First-principles data

Formula, Case, Functional, Remark, Shortest bond length Hf-O [Å], Longest bond length Hf-O [Å]
clean m-HfO2(001), "surface Hf atom (bonded to 7 O; 1.2 Å below the adsorbate-free surface's top heavy atom) beside reacted F2 (split into 2 × F (on Hf)), adsorbed at a surface density of 0.95 × 10¹⁴ per cm²", r2SCAN+rVV10, "the surface is metastable, as it has a lower form; other products may be lower", 2.01, 2.27